First-principles data

Formula & Space group & Case & Method & Result \\
\hline
ScZr9O20 & P1 & - & HSE06 & computed VBM–CBM gap 0.11 eV \\
CaAu3Ga3 & P21/m & - & r2SCAN & ε″ (interband, 3 eV) 9.7; ε″ (interband, 5 eV) 5.1 \\
YSbO4 & C2/c & - & HSE06 & computed VBM–CBM gap 4.13 eV \\
Y3Ag8 & C2/m & - & r2SCAN & V/N 20.4 Å³/atom \\
C11H19NO8 & P21 & - & r2SCAN+rVV10 & mean Bader charge on carbon atoms 0.64 e; mean Bader charge on hydrogen atoms 0.20 e; mean Bader charge on oxygen atoms -1.22 e; mean Bader charge on nitrogen atoms -1.04 e \\
C18H14N2O5 & Cmc21 & - & r2SCAN+rVV10 & ΔEf -0.22 eV atom⁻¹ \\
La2Ni2Al3 & C2/m & - & r2SCAN & average Bader volume of La 23.9 Å3; average Bader volume of Ni 23.6 Å3; average Bader volume of Al 14.5 Å3 \\
C17H12Cl2N2O2Pb & P-1 & - & r2SCAN + SOC & valence-band spin-splitting energy 0.00 meV; valence-band spin-splitting constant 0.00 eV Å; CB spin splitting 0.00 meV; coefficient α of the linear-in-k spin splitting in the conduction band 0.00 eV Å \\
TlCu2MnS4 & I-42m & - & r2SCAN & 6s orbital population per Tl atom (occupied states) 1.2; centroid of the occupied Tl 6s PDOS (EF = 0) -7.02 eV; 6p orbital population per Tl atom (occupied states) 1.5; 3d orbital population per Cu atom (occupied states) 9.6; centroid of the occupied Cu 3d PDOS (EF = 0) -2.16 eV; 3d orbital population per Mn atom (occupied states) 5.3 \\
PdPtAuSn & I-4m2 & - & r2SCAN & elastic stiffness C11 173 GPa; elastic stiffness C12 159 GPa; elastic stiffness C13 168 GPa; elastic stiffness C33 187 GPa; elastic stiffness C44 40.6 GPa; elastic stiffness C66 4.8 GPa \\
Au5ZnBi & P4/mmm & - & r2SCAN & Vzz(Zn) -0.31 ×10²¹ V/m²; EFG asymmetry (Zn) 0.00; Zn quadrupolar coupling magnitude 0.900 MHz; highest ν_NQR(Zn) 0.270 MHz; Vzz(Bi) 12.9 ×10²¹ V/m²; EFG asymmetry (Bi) 0.00 \\
Ba4CaCu2Cr4F28 & C2 & - & r2SCAN+U & energy above hull (E_hull) 24 meV per atom; mass per unit volume 4.46 g/cm3 \\
LaScPt & P4/nmm & - & r2SCAN & 5d orbital population per Pt atom (occupied states) 8.9; centroid of the occupied Pt 5d PDOS (EF = 0) -3.65 eV \\
NaYCo2F8 & Cmmm & - & r2SCAN+U shifted to the HSE06 gap & refractive index along the a axis at 589 nm 1.48; refractive index nb at 589 nm 1.47; refractive index n in the crystallographic c direction at λ = 589 nm 1.50 \\
ZrSe5 & Cmcm & - & r2SCAN+rVV10 & elastic stiffness C11 121 GPa; elastic stiffness C12 6.7 GPa; elastic stiffness C13 27.7 GPa; elastic stiffness C22 34.3 GPa; elastic stiffness C23 6.6 GPa; elastic stiffness C33 78.7 GPa \\
Ag3IO6 & C2/m & - & r2SCAN & energy offset between the first and second valence bands 0.16 eV \\
Sc3FeCo2 & P4/mmm & - & r2SCAN & magnetization 0.31 T; P(EF) -18 % \\
C8H16Br2CuN8O2 & P21/c & - & r2SCAN+rVV10 & 2p orbital population per N atom (occupied states) 2.8; centroid of the occupied N 2p PDOS (E_VBM = 0) -5.10 eV; 1s orbital population per H atom (occupied states) 0.7; centroid of the occupied H 1s PDOS (E_VBM = 0) -5.75 eV; 4p orbital population per Br atom (occupied states) 5.6; centroid of the occupied Br 4p PDOS (E_VBM = 0) -1.10 eV \\
La6GaSi2 & Immm & - & r2SCAN & 5d orbital population per La atom (occupied states) 2.2; centroid of the occupied La 5d PDOS (EF = 0) -1.37 eV; 4f orbital population per La atom (occupied states) 0.1; centroid of the occupied La 4f PDOS (EF = 0) -1.09 eV; 4s orbital population per Ga atom (occupied states) 1.2; centroid of the occupied Ga 4s PDOS (EF = 0) -5.70 eV \\
double perovskite Bi2FeCrO6 & - & - & r2SCAN+U & valence-band effective DOS at 300 K 9.9e+19 per cm³; valence-band separation Ev1 − Ev2 within the VBM spin channel 0.19 eV; depth of the opposite-spin valence-band top below the VBM 0.67 eV \\
La2Pt3Zn & Fmmm & - & r2SCAN & volume-normalized absorption cross section of a small nanosphere in water (400–700 nm) 14 μm²/μm³; volume-normalized absorption cross section of a small nanosphere in water (700–1350 nm) 7.6 μm²/μm³ \\
Y3BO6 & Cmc21 & - & r2SCAN & minimum B–O interatomic distance 1.50 angstrom; minimum Y–O interatomic distance 2.16 angstrom \\
Ta3GeB & Cmcm & - & r2SCAN & elastic stiffness C44 124 GPa; elastic stiffness C55 133 GPa; elastic stiffness C66 163 GPa \\
Hf2Ni3Au & P4mm & - & r2SCAN & ε″ (interband, 0.5 eV) 35; ε″ (interband, 0.75 eV) 25; ε″ (interband, 1 eV) 15; ε″ (interband, 1.25 eV) 12; ε″ (interband, 1.5 eV) 10; ε″ (interband, 2 eV) 12 \\
delta-LaB3O6 & - & - & r2SCAN & hole effective mass along b 3.3 mₑ; hole effective mass at 9° from the normal to the bc plane 3.4 mₑ; hole effective mass at 9 degrees from the crystallographic c direction 8.4 mₑ \\
Ta2RuPdSn2 & I-42d & - & r2SCAN & electron DOS mass mde 1.4 mₑ; effective density of states in the conduction band at 300 K 4.1e+19 per cm³; energy separation to the next conduction band 0.00 eV; mh* 1.4 mₑ; hole density-of-states effective mass 6.4 mₑ; valence-band effective DOS at 300 K 4.1e+20 per cm³ \\
K5CoPoO2 & P4/mmm & - & HSE06 & computed minimum direct band gap 2.17 eV; computed band gap in the presence of spin-orbit coupling 2.14 eV \\
RbSrNpBr6 & P-31c & - & r2SCAN+rVV10 & V/N 40.0 Å³/atom \\
Co(OH)F & R3m & - & HSE06 & size of the largest magnetic moment inside any cobalt atomic sphere 2.62 μB \\
Ag4FeF8 & C2/m & - & r2SCAN & mean Fe spin moment together with the spin it induces in its surroundings 3.99 μB \\
Ba3CdRuO6 & R-3c & ruthenium-99 Mössbauer spectra & r2SCAN & Ru IS vs. Ru metal -0.26 mm/s; Ru quadrupole interaction eQV_zz 1.15 mm/s; Vzz(Ru) 14.8 ×10²¹ V/m²; EFG asymmetry (Ru) 0.27 \\
CdScPuO6 & P-31c & - & r2SCAN+U & size of the spin moment per plutonium atom with spin-orbit interaction included 1.12 μB; total spin magnetic moment with spin-orbit coupling 0.96 μB per formula unit \\